{"formula": "Al3O4(OH)", "sg": "Cc", "case": "(11-1)-oriented surface", "xc": "r2SCAN", "surface energy γ [J/m^2]": 1.77}
{"formula": "Na2InGaTe4(110) surface", "sg": "I-42m", "xc": "r2SCAN+rVV10", "remark": "may be polar", "surface energy γ [J/m^2]": 0.68}
{"formula": "Sr2NiO4(001) surface", "sg": "I4/mmm", "xc": "r2SCAN", "surface energy γ [J/m^2]": 0.60}
{"formula": "KBa6CaBi3Te3(01-12) surface", "sg": "R3", "xc": "r2SCAN+rVV10", "remark": "may be polar", "surface energy γ [J/m^2]": 0.64}
{"formula": "RbKTa2Te2O12(010) surface", "sg": "Imm2", "xc": "r2SCAN", "surface energy γ [J/m^2]": 1.24}
{"formula": "AcPd2As2(104) surface", "sg": "I4/mmm", "xc": "r2SCAN", "surface energy γ [J/m^2]": 0.77}
{"formula": "CsC8", "sg": "P6222", "case": "(0001) surface", "xc": "r2SCAN", "surface energy γ [J/m^2]": 0.23}
{"formula": "InAl4N5(510) surface", "sg": "Cmc2_1", "xc": "r2SCAN", "surface energy γ [J/m^2]": 2.16}
{"formula": "inverse spinel magnesium indium oxide(110) surface", "sg": "Imma", "xc": "r2SCAN", "surface energy γ [J/m^2]": 1.37}
{"formula": "Nb3S5(101) surface", "sg": "P4_2/n", "xc": "r2SCAN", "surface energy γ [J/m^2]": 0.37}
{"formula": "2H-AuAlO2", "sg": "P63/mmc", "case": "(10-10) surface", "xc": "r2SCAN", "surface energy γ [J/m^2]": 1.06}
{"formula": "ThMnB2", "sg": "Pnma", "case": "(101) surface", "xc": "r2SCAN", "surface energy γ [J/m^2]": 1.33}